N on O's site in amorphous In-Ga-Zn oxide (In:Ga:Zn = 1:2:1), at an O site originally bonded to Ga at 1.85 Å, Ga at 1.86 Å, In at 2.22 Å; r²SCAN (remark: a learned potential made the glass; not checked against measurements, and a related check on crystals missed; the RPA puts such levels lower in energy; one site in one model; includes a lasting rearrangement of the glass); (+/-) defect level below the bottom of the conduction band: 0.71 eV
oxygen interstitial (O_i) in amorphous InGaZnO4, site forming a peroxide in charge state 0, one O bonded to Ga (1.88 Å) and Zn (1.98 Å), the other to Zn (2.02 Å) and In (2.45 Å); HSE06 (relaxed in HSE06) (remark: a learned potential made the glass; not checked against measurements, and a related check on crystals missed; the RPA puts such levels lower in energy; one site in one model; includes a lasting rearrangement of the glass); (0/2-) defect level below the bottom of the conduction band: 1.21 eV
a-InGaZnO (In:Ga:Zn = 1:1:4) with one O atom replaced by N, averaged across sites; HISS (remark: a learned potential made the glass; not checked against measurements, and a related check on crystals missed); (+/-) defect level below the bottom of the conduction band: 1.19 eV; (+/-) defect level above the top of the valence band: 2.07 eV
N on O's site in amorphous In-Ga-Zn oxide (In:Ga:Zn = 1:1:2), at an O site originally bonded to In at 2.04 Å, Zn at 2.07 Å, Zn at 2.10 Å, In at 2.17 Å; HSE06 (relaxed in HSE06) (remark: a learned potential made the glass; not checked against measurements, and a related check on crystals missed; the RPA puts such levels lower in energy; one site in one model); (+/-) defect level below the bottom of the conduction band: 0.84 eV
one N atom replacing one O atom in amorphous Ga-Zn oxide (Ga:Zn atomic ratio 5:1), O site, d(Ga–O) = 1.81, 1.84 Å and d(Zn–O) = 2.08 Å in the defect-free cell; HSE (remark: a learned potential made the glass; not checked against measurements, and a related check on crystals missed; the RPA puts such levels lower in energy; one site in one model); (+/-) defect level below the bottom of the conduction band: 1.65 eV
interstitial O in a non-crystalline In-Ga-Zn mixed oxide (In:Ga:Zn = 4:2:3 by moles of metal), at a site where it rests at charge 0 as a peroxide ion, with O bonded to Ga at 1.96 Å, In at 2.19 Å, and O bonded to In at 2.09 Å, Zn at 2.19 Å, In at 2.64 Å; HSE06 (relaxed in HSE06) (remark: a learned potential made the glass; not checked against measurements, and a related check on crystals missed; one site in one model; includes a lasting rearrangement of the glass); (0/-) defect level below the bottom of the conduction band: 1.11 eV; (-/2-) defect level below the bottom of the conduction band: 1.02 eV; (0/2-) defect level above the top of the valence band: 1.32 eV; acceptor ionization energy (0/-): 1.27 eV; (-/2-) defect level above the top of the valence band: 1.36 eV
self-trapped holes (a peroxide at charge +2) in amorphous In-Zn oxide (In:Zn = 1:1), mean over sites at the top of the valence band; HSE (remark: a learned potential made the glass; not checked against measurements, and a related check on crystals missed); (2+/0) defect level below the bottom of the conduction band: 1.15 eV; (2+/0) defect level above the top of the valence band: 0.81 eV
interstitial O in amorphous In-Ga-O with an In/Ga atomic ratio of 1/5, site optimized at q = 0 to a peroxide unit, with Ga neighbors 1.91 and 2.04 Å from one O and 2.08 and 2.21 Å from the other; DD-PBE0 (remark: a learned potential made the glass; not checked against measurements, and a related check on crystals missed; one site in one model; includes a lasting rearrangement of the glass); (0/2-) defect level below the bottom of the conduction band: 1.72 eV; (0/2-) defect level above the top of the valence band: 2.70 eV